Formula, Case, Functional, Remark, out-of-plane distance from the centre plane of the sheet [angstrom]
"one Rh atom on free-standing pristine graphene, at 6% biaxial tension", where it lands, r2SCAN+rVV10, this method missed its lab check, 1.69